r²SCAN run on Cu (space group Fm-3m), Ta-Ta pair (Ta on Cu's site), 108-site supercell, 3.57 Å apart, on lattice sites 3.57 Å apart, sharing 4 host neighbours finished: local magnetic moment on Ta = 0.00 Bohr magnetons